DFT results

* intermetallic YNiGa [Pnma, No. 62], (010) slab, film 8.5 angstroms in thickness: HSE06 hybrid DFT WF 3.8 eV
* intermetallic CoAuAgSn₂ [P3m1, No. 156], (11-20) slab, film 4.3 angstroms in thickness: HSE06 hybrid DFT (remark: doubtful: the cells may differ in a second way, such as a distortion that only some of them made, so their differences needn't come from the stated change) WF 4.1 eV
* calcium iron nickel arsenide CaFeNiAs₂ [I-4m2, No. 119], (100) slab, film 7.9 angstroms in thickness: r2SCAN meta-GGA (remark: not the ground state) WF 4.3 eV
* Sb₂CrS₆ [C2/m, No. 12], 2D slab, 1 monolayer: HSE06 hybrid DFT WF 5.5 eV
* barium manganese nitride BaMnN₃ [Cmcm, No. 63], (100) slab, film 8.3 angstroms in thickness: r2SCAN meta-GGA WF 3.7 eV
* intermetallic Co₆GaAl₅ [Cmmm, No. 65], (010) slab, film 12.0 angstroms in thickness: HSE06 hybrid DFT WF 4.8 eV
* intermetallic ZrPd₄Zn₅ [P4/mmm, No. 123], (110) slab, film 6.5 angstroms in thickness: HSE12s WF 4.4 eV
* Ba2Ca3Ag2 [C2/m], (110) surface, 12.6 Å film: r2SCAN+SOC WF 2.5 eV
* FeNi2 [I4/mmm], (110) surface, 8.7 Å film: DFT-LDA WF 5.0 eV
* Zr6N5 [C2/m], (110) surface, 4.6 Å film: HSE06 hybrid DFT WF 3.4 eV
* ZrAu3 [Pmmn], (100) surface, 12.0 Å film: DFT (PBEsol) WF 4.7 eV
* intermetallic RuNiCuAl₂ [I4mm, No. 107], (110) slab, film 6.3 angstroms in thickness: HISS WF 4.8 eV
* YNi2Ge [P63/mmc], (10-10) surface, 10.5 Å film: r2SCAN+rVV10 WF 3.5 eV
* intermetallic MgV₂Ir₃ [P4/mmm, No. 123], (110) slab, film 9.9 angstroms in thickness: BLYP WF 3.9 eV
* intermetallic LaAg₄Al₂, (100)-cut slab, approximately 10 Å thick, indexed in the ordered unit cell, with Li on the outermost Ag sites: HSEsol WF 2.9 eV
* L12 Pt₃Ag, (311) slab, film 3.6 angstroms in thickness: HSE06 hybrid DFT WF 5.0 eV